| Crystal | Symmetry | System | Theory | Remark | Result |
|---|---|---|---|---|---|
| Ti(CH3)Cl3* + H* → TiCl3* + CH4* on Ti5Si3(0001) (Si/Ti termination) | - | - | rev-vdW-DF2 | the program warned about an electronic state; a much lower path may exist | Ti-C distance in the transition state (breaking bond) 2.20 Å; C-H distance in the transition state (forming bond) 1.68 Å; magnitude of the transition state's imaginary frequency (rigid slab) 964 cm-1; net Bader charge on the adsorbate in the transition state -0.95 e; zero-point correction to the forward barrier -0.07 eV |
| 5-atom Sb cluster on TiN(111) capped by 1 ML O occupying the N sites of the following layer | - | lowest form found, unreacted with the surface | RPBE | the same calculation in r2SCAN+rVV10 missed its lab check; a cluster changed between flat and heaped in this method; an idealized termination; the flat form isn't level | binding energy per atom against isolated adatoms (positive if bound) 1.84 eV; energy to detach one atom as an isolated adatom 1.59 eV; binding energy per atom against free atoms (positive if bound) 2.07 eV; energy to split into adsorbed clusters of 3 and 2 atoms 2.44 eV |
| Sb atom occupying an Ta site in amorphous Ir45Ta55 | - | mean over sites | r2SCAN meta-GGA | not checked against measurements; a learned potential made the glass; only 2 sites gave a value | substitution energy (against bulk Sb and bulk Ta) 1.07 eV |
| (100) surface of copper, initially bare, with 3.9 chlorine atoms added per square nanometer | - | recoil ejection of Cu from the surface, kick along the outward normal to the Cu atom, which has 8 Cu-Cu and 1 Cu-Cl bonds to the surface and lies 1.69 Å below the highest atom, 1.01 nm² cell at 0 K | r2SCAN meta-GGA | - | mean length of its Cu-Cu bonds to the surface (before the kick) 2.52 Å; length of its Cu-Cl bond to the surface (before the kick) 2.47 Å; Bader charge of the kicked Cu (before the kick) 0.12 e; mean Bader charge of the Cl bonded to it (before the kick) -0.56 e; mean Bader charge of the Cu bonded to it (before the kick) 0.07 e |
| β-Si3N4(0001) functionalized with NH2 at 6.0/nm² and NH at 6.0/nm² | - | band of the wag of NH2 bonded to Si (mixed with the Si-N stretch of NH2 bonded to Hf and Si; one mode per cell) at the reacting site after the step N-H* + N-Hf(NH2)3* → (N)2Hf(NH2)2* + NH3 (earlier: HfCl4 binds at N-H and loses Cl as HCl, then NH3 replaces the grafted group's Cl with NH2, releasing HCl (three times)), 1.5 nm² cell | r2SCAN+rVV10 | not checked against measurements; the product may have lower forms | infrared intensity (per cell, field normal to the surface) 14 km/mol |
| bare Ir(111) surface | - | ordered monolayer of the phosphonic acid C11H23O3P (R-PO(OH)2 → RPO3H* + ½ H2, R = undec-10-enyl), 3.93 molecules per nm², 1 per cell | optB88-vdW on rev-vdW-DF2 geometries | this kind of calculation missed its lab check; such changes were mostly too negative; noisy by about 0.05 eV | change in work function on coating -1.81 eV |
| polar orthorhombic HfO2 | Pca21, no. 29 | Ta_Hf–Zr_Hf complex, charge 0, spin 1/2, about C1 symmetry, nucleus: Zr with 7 O at 2.04 to 2.28 Å, part of the defect, 3.77 Å from the atom with the most spin | HSE06 hybrid DFT | the electron may be partly the host's own | net spin on the atom (in its Voronoi cell) 0.018 electrons; net s spin on the atom (in its PAW sphere) 0.001 electrons; net d spin on the atom (in its PAW sphere) 0.013 electrons |
| wurtzite GaN | P63mc, no. 186 | As_N–Be_Ga complex, charge -1, atom: As with 1 Be at 2.12 Å and 3 Ga at 2.26 Å, part of the defect | r2SCAN meta-GGA | - | Bader charge of As (ground state) -1.10 e |
| reaction SiHBr3* → SiBr3* + H* on C54-TiSi2(131) | - | - | non-spin-polarized r2SCAN+rVV10//rev-vdW-DF2 in VASP | the same calculation in rev-vdW-DF2 missed its lab check; these minima needn't be the lowest | forward barrier from the local minimum just before the transition state 0.086 eV; reverse barrier from the local minimum just after the transition state 0.804 eV |
| zincite (ZnO) | - | Pt_Zn, net spin 0 μB at charge 0 and 1 μB at charge -1, in a metastable form at charge 0 | HSE06 hybrid DFT | - | transition level above valence band (0/-1) 2.25 eV; transition level below conduction band (0/-1) 0.29 eV |
| Hf1 O4 Zr1 | Pc, no. 7 | Si_Hf–W_Hf complex, polar orthorhombic phase, Hf and Zr in alternate (001) planes, charge +2, atom: W with 7 O at 1.85 to 2.25 Å, part of the defect | HSE06 ΔSCF on r2SCAN geometries | such values missed their lab check, which had only other elements | core-level W 4f binding-energy shift (relative to W on Hf's site at charge +2) -0.28 eV |
| reaction Rh(cod)(Cp)* → Rh(cyclo[CCH2CH2CHCHCH2CH2CH])(Cp)* + H* on Rh(211) precovered with 1.1 (Cp) per nm² | - | 1.78 nm² cell, cod: 1,5-cyclooctadiene | harmonic transition-state theory on r2SCAN+rVV10//rev-vdW-DF2 | the same calculation in rev-vdW-DF2 missed its lab check on clean surfaces' barriers; an adsorbate's ring lies on the surface, and has nearly left its metal; the slab's lower magnetic state isn't used; may be too fast, as any rise to the separated fragments isn't counted | log10 of the forward rate constant in s⁻¹ (200 °C) 6.1; log10 of the forward rate constant in s⁻¹ (300 °C) 7.3; log10 of the forward rate constant in s⁻¹ (400 °C) 8.1 |
| diffusion of the Ti vacancy along the coincidence interface of C54 TiSi2(001) with two sheets of graphene | - | matched at 1:4 surface cells, rotated by 0.1°, graphene strained by -2.8% and -3.4%, with a the shortest axis and c the longest | rev-vdW-DF2 | the same calculation in r2SCAN missed its lab check; an idealized interface; may depend on the cell's width | segregation energy from the same defect in bulk TiSi2 (negative if bound) -2.17 eV |
| surface reaction HfF4* + SiH3* → HfF3* + SiH3F* on the Si-terminated HfSi(210) surface (axes b < c < a) | - | - | RPBE//rev-vdW-DF2 | this method puts whole depositions too far uphill | reaction energy (each species adsorbed separately) 0.43 eV |
| Al3 Hf1 | I4/mmm, no. 139 | free-standing 1.88 nm thick (101) film, D022 structure, 21 atomic layers, both faces Al-terminated and cut 0.90 Å above the next Al layer | RPBE on rescaled r2SCAN geometries | partly reconstructed from the ideal cut | density of states at the Fermi level 0.297 states/(eV atom) |
| RhAl | Pm-3m | W migration by the vacancy mechanism, on Al's site, paired with a vacancy of Al, rich limits set by the pure elements or spontaneous vacancies, ignoring other compounds | r2SCAN meta-GGA | this method missed its lab check; diffusion in real samples may be far faster | activation energy of diffusion with equilibrium vacancies (Rh-rich) 3.23 eV; activation energy of diffusion with equilibrium vacancies (Al-rich) 5.01 eV |
| the reaction SiH3Cl* → SiH3* + Cl* on Si-terminated MnP-type RhSi(011) (axes b < a < c) precovered with 4.4 PF3 per nm² | - | 1.58 nm² cell | harmonic transition-state theory on rev-vdW-DF2 | this method missed its lab check on clean surfaces' barriers | log10 of the backward rate constant in s⁻¹ (300 °C, per site at unit coverages) -2.7; log10 of the reaction probability per collision from the gas (300 °C, if the layer doesn't block it) -13.9 |
| In(OH)F(H2O)-NHIn(OH)2(H2O)(aq) | - | before any attack on the bond shown by the dash | ωB97M-V/SMD//B3LYP-D4 | - | In-N Wiberg bond order (bond to the leaving group) 0.48; intrinsic atomic orbital charge on the central In 1.67 e; intrinsic atomic orbital charge on the leaving N -1.01 e; HOMO energy -10.740 eV; LUMO energy (may be a diffuse state) -0.100 eV |
| amorphous In-Ga-Zn oxide (In:Ga:Zn = 2:3:1) | - | nearest metal to an H on metal at an O vacancy holding one H (charge -1; with two electrons trapped on metals) | r2SCAN ΔSCF | not checked against measurements; a learned potential made the glass; most sites may ionize in a larger cell; some sites aren't minima in HSE06; some sites include a lasting rearrangement of the glass; most sites are probably less stable than at charge +1 | scatter (1σ) of the core-level Ga 2p binding-energy shift (over 21 sites where that is Ga) 0.31 eV |
| amorphous In-Zn oxide (In:Zn = 1:5) | - | O atom (bonded to 4 Zn; 3.65 Å from the defect) at interstitial H (charge +1; as a hydroxyl; nearest metals Zn at 2.3 Å, Zn at 2.4 Å, Zn at 2.6 Å, Zn at 2.7 Å and Zn at 2.8 Å) | LAK on r2SCAN geometries | such values missed their lab check; a learned potential made the glass; includes a lasting rearrangement of the glass; the sign means little, as η is near 1 | quadrupole coupling C_Q of ¹⁷O 0.85 MHz |
| amorphous SiO2 with a surface OH density of 4.1 nm⁻² | - | band of the bend of CH bonded to two C and Ru (mixed with the C-C stretch of CH bonded to two C and Ru; the highest in wavenumber of 3 such; 2 modes per cell) at the reacting site before the step O-H* + O-Ru(EtCp)* → (O)2Ru* + EtCpH (earlier: Ru(EtCp)(dmpd) binds at O-H and loses dmpd as Hdmpd; dmpd = 2,4-dimethylpentadienyl), 1.5 nm² cell | GGA-PBEsol | not checked against measurements; one small patch, and a learned potential made the glass | infrared intensity (per cell, field normal to the surface) 0.8 km/mol |
| Li and Ti co-doped wurtzite GaN (8.33% and 16.7% of cation sites, respectively) | - | stress-free, one quasi-random Ga36Ti8Li4N48 cell, uniform polarization reversal through the layered hexagonal structure | r2SCAN+rVV10 | - | volume per cation site (at the transition state) 21.99 Å³; c/a ratio (at the transition state) 1.352; calculated band gap (at the transition state) 1.32 eV |
| interstitial proton attached to O at the 180° domain wall lying in the (110) plane of the polar o-phase (Pca2₁) of Hf0.5Zr0.5O2 | - | with the tetragonal pattern reversed and the polar layers in register, cations ordered in planes that alternate along c, charge +1, defect at (0.25, 0.75, 0.25) of the non-polar parent's cell, 3-fold O site, one defect per 74 Å² of wall, wall moving with oxygen crossing the cation plane | r2SCAN+rVV10 | not checked against measurements; depends on the cell's width | barrier for the same area of wall without the defect 0.245 eV |
| aqueous Si-N scission with H2PO4⁻ as the etching species (Si(CH3)(NH2)2-NHSiH3 cluster for SiCN) | - | 3 further explicit waters, etchant at 1 mol/L, associative path | ωB97M-V/SMD//B3LYP-D4 | this method missed its lab check | electronic energy of the product complex relative to the separated reactants -127.2 kJ/mol |
| polar o-ZrO2 with 6.25% of the cations replaced by Sr and 3.12% of the O sites left vacant as compensation | - | clamped to the polar phase's (001) plane at +2% biaxial strain, in its own lowest orientation, one quasi-random Zr30Sr2O62 cell | r2SCAN meta-GGA | not checked against measurements | shortest edge of the pseudocubic cell 5.034 Å; middle edge of the pseudocubic cell 5.180 Å; longest edge of the pseudocubic cell 5.416 Å |
| orthorhombic Hf0.5Zr0.5O2(100) slab supported on non-crystalline SiO2 | - | Hf atom (bonded to 6 O at 2.03 to 2.22 Å; 2.1 Å from the defect's centre; 6.4 Å into the orthorhombic Hf0.5Zr0.5O2 from the interface) at an O vacancy (charge 0; 5.9 Å into the orthorhombic Hf0.5Zr0.5O2 from the interface) in a stack | HSE06 ΔSCF | atoms' shifts narrowly missed their lab check; one small model of the interface; the alloy is an ordered stand-in; the frozen core made Hf's shifts 21% too large in test molecules | core-level Hf 4f binding-energy shift (relative to the same atom without the defect) -0.67 eV |
| Ga2O3 with an amorphous structure | - | Ga atom (with a share of the trapped electrons; neighbours O at 1.89, 1.91 and 2.00 Å; nearest metal Ga at 2.46 Å; 2.48 Å from the defect) at interstitial H (charge -1; as a hydroxyl; nearest metals Ga at 2.5 Å, Ga at 2.6 Å, Ga at 3.1 Å, Ga at 3.1 Å and Ga at 3.2 Å) | r2SCAN meta-GGA | not checked against measurements; a learned potential made the glass; metals trap two of the electrons; includes a lasting rearrangement of the glass; without the cell's charged background, about 0.2 eV higher per unit of positive charge; with the core hole its sign may differ | initial-state Ga 1s binding-energy shift (relative to its element's mean in the defect-free film) -0.31 eV; initial-state Ga 1s binding-energy shift (relative to the same atom without the defect) -0.34 eV |
| HfO2 in the orthorhombic Pbcn structure with 6.25% Sc on the cation sublattice and 1.56% charge-compensating vacancies on the O sublattice | - | clamped to the polar phase's (111) plane at +3% biaxial strain, in its own lowest orientation, one quasi-random Hf30Sc2O63 cell | r2SCAN+rVV10 | not checked against measurements | shortest edge of the pseudocubic cell 5.014 Å; middle edge of the pseudocubic cell 5.191 Å; longest edge of the pseudocubic cell 5.521 Å |
| acetylacetone (enol) adsorbed on bare tetragonal SrTiO3(001), SrO-ended | - | coverage 0.83 per nm², intact | r2SCAN+rVV10 | the real surface's reconstruction is left out; at best metastable, as a reacted form is lower in r2SCAN+rVV10; a bond of the surface opens | shortest bond from adsorbate C to surface Sr 3.02 Å; shortest bond from adsorbate O to surface Sr 2.46 Å; shortest bond from adsorbate C to surface O 1.40 Å; largest change in C-O bond length on adsorption 0.142 Å; largest change in C-C bond length on adsorption 0.136 Å; largest change in O-H bond length on adsorption -0.034 Å |
| clean (10-10) surface of AlN | - | reaction MeOH → OMe* + H* (dissociative adsorption), 0.93 nm² cell | rev-vdW-DF2//r2SCAN+rVV10 | r2SCAN+rVV10 missed its lab check on barriers | activation barrier (from the adsorbed state) 0.06 eV; transition-state energy (relative to the separated reactants) -1.41 eV; reverse barrier 1.49 eV |
| amorphous In-Ga-Zn oxide (In:Ga:Zn = 5:1:3) | - | O atom (bonded to 3 In and 1 Zn; 3.69 Å from the defect) at an O vacancy (charge 0; the missing O was bonded to 4 In; nearest metals In at 1.8 Å, In at 1.9 Å, In at 1.9 Å, In at 3.6 Å and In at 3.7 Å) | r2SCAN meta-GGA | such values missed their lab check; a learned potential made the glass | quadrupole coupling C_Q of ¹⁷O 1.06 MHz; field-gradient asymmetry η 0.81 |
| reaction Al(hfac)(CH3)* → Al(CH3)* + hfac* on Al/Cu-terminated η2-CuAl(001) (axes b < c < a) | - | hfac: hexafluoroacetylacetonate | RPBE//rev-vdW-DF2 | this method puts whole depositions too far uphill | reaction energy (each species adsorbed separately) 0.84 eV |